Computed values

When Al1 F4 N1 O1 [Pc] is calculated with BSE on r2SCAN, the O K-edge linear dichroism is 15.15 Mb and the energy of the first O K-edge peak below the conduction band minimum (BSE) is 6.7 eV.

When B2 F7 N1 O1 [P1] is calculated with BSE on r2SCAN, the O K-edge linear dichroism is 15.84 Mb and the energy of the first O K-edge peak below the conduction band minimum (BSE) is 8.3 eV.